Computed values

[HSE06 ΔSCF on r2SCAN geometries] β-trisilicon tetranitride, pair made of a Mg dopant on a Si site and a N-site vacancy, charge +1, on the N site with 3 Si at 1.73 Å, atom: Mg with 3 N at 1.90 to 1.91 Å, part of the defect (remark: such values missed their lab check, which had only other elements; the frozen core may make Mg's shifts 10 to 20% too large): Mg 2p core-level shift with respect to Mg_Si in the -2 charge state = 2.80 eV